r2SCAN gives a trivalent germanium defect bonded to three oxygen atoms near the boundary between nitrided GeO2 and (001) germanium (5.1 Å into the amorphous GeO2 from interface 1, total charge 0, reaction: Ge• + HF → Ge-F + H) (remark: one path at one site in one model; the released atom ends up bonded, not free; not checked against measurements) an energy of the initial state with respect to the neutral dangling bond plus free HF of -0.39 eV, a ΔE_TS vs. DB⁰ + HF(g) of 1.23 eV and a ΔE_FS vs. DB⁰ + HF(g) of -0.47 eV.